Computed values

harmonic transition-state theory on r2SCAN+rVV10//rev-vdW-DF2 gives the dissociation of SiBr₃I* into SiBr₂I* and Br* on the Si-terminated HfSi(210) surface (lattice parameters b < c < a) (remark: the same calculation in rev-vdW-DF2 missed its lab check on barriers; a lower path, on which other bonds change too, may exist; the barrier may be too low, as DFT didn't follow the whole path; it probably has a faster way to split) a log10 of the backward rate constant in s⁻¹ (300 °C, per site at unit coverages) of 0.7 and a log10 of the reaction probability per collision from the gas (300 °C) of 0.0. rev-vdW-DF2//r2SCAN+rVV10 predicts that the ligand transfer F* + Si(CH3)4 → CH3* + SiF(CH3)3, which hands CH3 to a top Sn atom (originally bonded to 5 O and 1 F) on fluorinated rutile SnO2(110), with 9.3 F per nm² (1.29 nm² cell) (remark: not checked against measurements; sensitive to the slab's thickness) has an adsorption energy before reaction (negative if bound) of -0.50 eV, a reaction energy (from the separated reactants to the adsorbed products, before desorption) of -0.70 eV and a reaction energy (from the separated reactants to the separated products, in the surface's lowest form found) of -1.21 eV. HSE06 gives boron substituting for selenium (B_Se) in orthorhombic Sb₂Se₃ (4c Wyckoff site, 5 Sb neighbors, mean distance 3.00 Å) (remark: a lower state may be missing; a further charge may be stable) a highest stable charge of 5 e. PBEsol ΔSCF on r2SCAN+rVV10 geometries predicts that an O atom (in OH; bonded to H, and to Si of the surface; donating an H bond to N; one of 2 alike) of reacted H2O2 (split into 2 × OH (on Si)) on clean β-Si₃N₄(0001) slab (coverage = 0.67/nm2) (remark: not checked against measurements; the surface is metastable, as it has a lower form; other products may be lower) has a core-level O 1s binding-energy shift (relative to O bonded to H and O in gaseous H2O2) of -4.72 eV. HSE06 gives a silicon dangling bond back-bonded to three silicon atoms near the interface of SiO₂ with Si(001) (0.7 Å into the Si from interface 2, total charge 0, reaction: Si-F + H2O → Si-OH + HF) (remark: one path at one site in one model; not checked against measurements) a forward barrier of 1.15 eV, a reverse barrier of 0.93 eV and a reaction energy (final less initial state) of 0.21 eV. PBEsol at r2SCAN's lattice gives Mn on Ga's site next to Si on Ga's site in wurtzite GaN in P63mc (charge 0, Cs symmetry, local vibrational mode: the 2nd highest of 8) (remark: may lie within the host's longitudinal optical band) a harmonic wavenumber of 754 cm-1. harmonic transition-state theory on optB88-vdW//rev-vdW-DF2 predicts that the surface reaction Hf(NH₃)I₂_ads → Hf(NH₃)I_ads + I_ads on HfN(100), Hf/N termination (remark: the same calculation in rev-vdW-DF2 missed its lab check on barriers; a lower minimum than the products' lies just after the saddle) has a log10 of the backward rate constant in s⁻¹ (300 °C, per site at unit coverages) of 12.3. rev-vdW-DF2 gives an ordered monolayer of the sulfonic acid C4H10O3S (R-SO3H → RSO3* + H*, R = butyl, H* on a surface anion) on bare rutile TiO2(110) (remark: not checked against measurements; sensitive to the slab's thickness; a small difference, which magnifies errors; at one density or more, not every molecule is bonded to the surface; at one density or more, protons moved, so the layer isn't quite the equation's product) a reaction energy per added molecule (on going from 3.49 to 5.23 per nm², negative if favourable) of -0.9 eV. r2SCAN+rVV10 gives the band of the Si-O stretch of OH bonded to Si (mixed with the motion of the slab's own bonds; 2 modes per cell) at the reacting site before the step O-H* + HfCl4 → O-HfCl3* + HCl on α-cristobalite SiO2(101) with 2.4 OSiMe3 and 2.4 OH per nm² (1.6 nm² cell) (remark: one of several forms of this termination) a mean length of the stretching bonds of 1.623 Å, a Cartesian force constant between the bond's two atoms (along the bond) of 27.6 eV/Å² and a share of the named motion in the band of 77 %. PBEsol predicts that a kink in the step along [-111] on the (211) surface of Mo in Im-3m (unreconstructed, from the vicinal (15 5 8) surface with kinks 8.1 Å apart and terraces 10.6 Å wide) (remark: not checked against measurements; not converged with the slab's thickness or the k-mesh; depends on the convention for the step's length, here its perpendicular projection) has a kink formation energy (of one of its two sorts of kink) of 340 meV. r2SCAN+rVV10 predicts that a single Au adatom at a close-packed step on the Al(100) surface has a distance to the nearest Al atom (at the step's foot) of 2.51 Å and a magnitude of its Hirshfeld spin moment (at the step's foot) of 0.00 μB. r2SCAN on HSE06 geometries predicts that Au on Al's site in alpha-Al2O3 in R-3c (charge +1, spin 1/2, about C1 symmetry, nucleus: Al with 6 O at 1.82 to 2.02 Å, 2.86 Å from the atom with the most spin) (remark: the isotropic part lacks core polarization) has an isotropic ²⁷Al hyperfine coupling a of -6.70 MHz and an axial ²⁷Al hyperfine coupling b (A∥ = a + 2b) of 0.45 MHz. r2SCAN+rVV10 on r2SCAN geometries predicts that an extra Au atom in amorphous La2O3 (mean over cells' lowest sites) (remark: not checked against measurements; a learned potential made the glass) has a transition level above valence band (+1/-1) of 1.96 eV. r2SCAN gives an O atom (bonded to 3 In and 1 Zn; 3.28 Å from the defect) at an O vacancy holding one H (charge +1; as H on metal; the missing O was bonded to 3 In and 1 Zn; nearest metals In at 2.3 Å, In at 2.4 Å, In at 2.4 Å, Zn at 2.7 Å and In at 2.9 Å) in amorphous ternary oxide containing indium and zinc in a mole ratio of 2 to 1 (remark: such values missed their lab check; a learned potential made the glass; the structure isn't a minimum in HSE06; includes a lasting rearrangement of the glass) a quadrupole coupling C_Q of ¹⁷O of 2.26 MHz and a field-gradient asymmetry η of 0.85. rev-vdW-DF2 predicts that O₂ adsorbed on the bare (0001) facet of Re (molecular adsorption, coverage 0.95 nm⁻²) (remark: at best metastable, as a reacted form is lower in r2SCAN+rVV10) has a shortest bond from adsorbate O to surface Re of 1.81 Å. RPBE//r2SCAN+rVV10 gives the reaction Ga(CH3)2* + H* → GaCH3* + CH4(g) (elimination from an adsorbed fragment; the group's CH3 leaves with the other site's H, and its Ga atom bonds to that site) at two bonded surface atoms (Si-Ga(CH3)2 and Si-H) on otherwise hydrogen-terminated Si(110) surface (1.25 nm² supercell) (remark: not checked against measurements) an activation barrier of 2.00 eV and a reverse barrier (from the adsorbed products) of 1.35 eV. TASK predicts that Hf-on-Si substitution near the interface between an orthorhombic Hf₀.₅Zr₀.₅O₂(100) overlayer and amorphous SiO₂ (4-coordinated site (all O) in amorphous SiO₂, 2.1 Å away from interface 2) (remark: one site in one model; includes a wider rearrangement of the stack; involves a charge at which the stack's own anions bond to each other; not converged with the cell's size; its depth differs with its charge; the same calculation in HSE06 missed its lab check) has a transition level above valence band of orthorhombic Hf0.5Zr0.5O2 (+4/+2) of 1.02 eV and a transition level above valence band of orthorhombic Hf0.5Zr0.5O2 (+2/0) of 1.15 eV. LAK ΔSCF on r2SCAN geometries gives a Ga atom (with a share of the trapped electrons; neighbours O at 1.81, 1.89 and 1.91 Å; nearest metal In at 2.48 Å; 2.23 Å from the defect) at an O vacancy holding one H (charge -1; as H on metal; the missing O was bonded to 1 In and 2 Ga; nearest metals In at 1.8 Å, Ga at 2.0 Å, Ga at 2.2 Å, Ga at 3.3 Å and Ga at 3.5 Å) in amorphous In-Ga oxide (In:Ga = 1:5) (remark: not checked against measurements; a learned potential made the glass; metals trap two of the electrons, and in HSE06 such forms are almost never as stable as charge +1; without the cell's charged background, about 0.2 eV higher per unit of positive charge) a core-level Ga 2p binding-energy shift (relative to its element's mean in the defect-free film) of -0.61 eV. G0W0@ωB97X-D3(BJ)//ωB97X-D3(BJ) predicts that gaseous GeF(OH)2 (name: fluorodihydroxogermanium) (remark: not checked against measurements) has a binding energy of occupied level 7 (counted from the highest, with levels of like energy grouped) of 14.5 eV, a binding energy of occupied level 8 (counted from the highest, with levels of like energy grouped) of 15.0 eV, a binding energy of occupied level 9 (counted from the highest, with levels of like energy grouped) of 15.2 eV, a binding energy of occupied level 10 (counted from the highest, with levels of like energy grouped) of 16.8 eV, a binding energy of occupied level 11 (counted from the highest, with levels of like energy grouped) of 16.9 eV and a binding energy of occupied level 12 (counted from the highest, with levels of like energy grouped) of 17.2 eV. r2SCAN+rVV10 predicts that wurtzite ZnO doped with Li on 8.33% of cation sites and charge-compensated by vacancies on 4.17% of the O sites (zero pressure, one Zn₄₄Li₄O₄₆ SQS) has a mean bond length of O of 1.953 Å. optB86b-vdW on r2SCAN geometries predicts that tin substituting for rhodium (Sn_Rh) in RhSi in Pnma (remark: not checked against measurements) has a solution energy (against bulk Sn and bulk Rh) of 3.26 eV. LAK ΔSCF on r2SCAN geometries gives the metal atom (of those within 4 Å) whose 1s level changes most at interstitial H (charge +1) in amorphous ternary oxide containing indium and gallium in a mole ratio of 1 to 2 (remark: not checked against measurements; a learned potential made the glass; without the cell's charged background, about 0.2 eV higher per unit of positive charge; some sites include a lasting rearrangement of the glass) a core-level Ga 2p binding-energy shift (relative to its element's mean in the defect-free film, mean over 21 sites where that is Ga) of 0.24 eV, a core-level Ga 2p binding-energy shift (relative to its element's mean in the defect-free film, lowest of 21 sites where that is Ga) of -0.14 eV, a core-level Ga 2p binding-energy shift (relative to its element's mean in the defect-free film, highest of 21 sites where that is Ga) of 0.65 eV, a core-level Ga 2p binding-energy shift (relative to its element's mean in the defect-free film, mean over the 11 sites where it's bonded to 4 O) of 0.33 eV and a core-level Ga 2p binding-energy shift (relative to its element's mean in the defect-free film, mean over the 10 sites where it's bonded to 5 O) of 0.15 eV. r2SCAN on HSE06 geometries gives a hydrogen–tungsten defect pair (Hᵢ–W_Hf) in monoclinic HfO₂ in P2₁/c (charge -1, spin 1, about C1 symmetry, nucleus: O with 2 Hf at 2.04 to 2.06 Å and 1 W at 2.18 Å, 2.18 Å from the atom with the most spin) a net spin on the atom (in its Voronoi cell) of 0.032 electrons. r2SCAN gives the 11 non-hydroxyl O atoms (those within 4 Å of the defect) at interstitial H (charge +1; as a hydroxyl; nearest metals Zn at 2.6 Å, In at 2.6 Å, In at 2.7 Å, Zn at 2.9 Å and Ga at 3.2 Å) in amorphous InGaZnO₄ generated with a cooling rate of 270 K/ps (remark: not checked against measurements; a learned potential made the glass; includes a lasting rearrangement of the glass; without the cell's charged background, about 0.2 eV higher per unit of positive charge) a mean initial-state O 1s binding-energy shift (relative to the same atoms without the defect) of 0.08 eV. HSE06 gives boron substituting for silicon (B_Si) in 3C-SiC in F4̄3m (total magnetic moment 1 μB for q = 0 and 0 μB for q = -1) (remark: such values missed their lab check) an effective phonon energy (charge 0, along the 0/-1 configuration coordinate) of 43 meV, a relaxation energy (charge -1, from the geometry of charge 0) of 1.19 eV, a Huang Rhys factor (charge -1, from the geometry of charge 0) of 15 and an effective phonon energy (charge -1, along the 0/-1 configuration coordinate) of 77 meV. r2SCAN on HSE06 geometries gives a magnesium–magnesium defect pair (Mg_Al–Mg_Al) in AlN (charge -1, spin 1/2, about Cs symmetry, nucleus: Mg with 4 N at 1.99 to 2.14 Å, part of the defect, 2.14 Å from the atom with the most spin) (remark: the isotropic part lacks core polarization) an isotropic ²⁵Mg hyperfine coupling a of 4.92 MHz and an axial ²⁵Mg hyperfine coupling b (A∥ = a + 2b) of -1.64 MHz. rev-vdW-DF2 gives the elementary step SiH₃N(CH₃)₂* → N(CH₃)₂* + SiH₃* over the Si termination of TaSi₂(101̄2) in the presence of preadsorbed tantalum (17.7 atoms/nm²) (surface cell area 1.53 nm²) (remark: the layer has a lower arrangement that the search missed; further bonds break past the saddle) a N-Si distance in the transition state (breaking bond) of 2.44 Å, a magnitude of the transition state's imaginary frequency (rigid slab) of 163 cm-1, a net Bader charge on the adsorbate in the transition state of -1.22 e and a zero-point correction to the forward barrier of -0.06 eV. HSE06 predicts that Cr on Si's site in zinc-blende SiGe in F-43m (an ordered alloy, charge 0, spin 1, about Td symmetry, nucleus: Si with 4 Ge at 2.40 Å, 6.79 Å from the atom with the most spin, mean of 12 alike) (remark: may be spin-contaminated; the isotropic part lacks core polarization) has a principal ²⁹Si hyperfine value (smallest in size) of -0.83 MHz, a principal ²⁹Si hyperfine value (middle in size) of -0.97 MHz and a principal ²⁹Si hyperfine value (largest in size) of -1.03 MHz. RPBE on rescaled r2SCAN geometries predicts that a freestanding 1.13 nm thick membrane with (112) surface orientation, made of NbAs in I4₁md (asymmetric slab of 10 atomic layers, ordered O adlayer (3.2 atoms/nm²) on the Nb-terminated top surface) (remark: functionals differ widely on its moments) has a density of states at the Fermi level (per atom of the conductor) of 0.526 states/(eV atom). r2SCAN predicts that Wᵢ migration in tetragonal GeO₂ (path: the lowest for long-range travel along one line, charge +3) (remark: a rival form or path lies close; the supercell may bias an open shell's anisotropy; not checked against measurements) has a slope of the migration barrier with tensile biaxial strain in the (001) plane of -128 meV/%, a slope of the migration barrier with tensile strain under uniaxial stress along [100] (minimum over orientations) of -48 meV/% and a slope of the migration barrier with tensile strain under uniaxial stress along [100] (maximum over orientations) of -20 meV/%. PBEsol ΔSCF on r2SCAN+rVV10 geometries predicts that a Si atom (bonded to 4 O, and to W of the surface) of intact adsorbed Si(OEt)4 on bare W(110) (coverage 0.88 per nm²) (remark: not checked against measurements; partly dissociated, with a bond stretched by over 18%; at best metastable, as a reacted form is lower) has a core-level Si 2p3/2 binding-energy shift (relative to Si bonded to 4 O in gaseous Si(OEt)4, after adding the adsorbate-free surface's work function) of -0.85 eV. r2SCAN+rVV10 predicts that a surface Zn atom (bonded to 3 O, and to Cl of the adsorbate; 1.6 Å below the adsorbate-free surface's top heavy atom) beside reacted MoO2Cl2 (split into ClHMoO3 (with OH from the slab, with no bond to the surface) and Cl (on Zn)) on ZnO(101̄0) (wurtzite), hydroxylated, with 3.0 terminal OH/nm², 3.0 bridging OH/nm² and 3.0 H₂O/nm² (coverage = 0.75/nm2) (remark: other products may be lower) has a shortest bond length Zn-O of 1.96 Å, a longest bond length Zn-O of 1.99 Å and a bond length Zn-Cl (to the adsorbate) of 2.25 Å.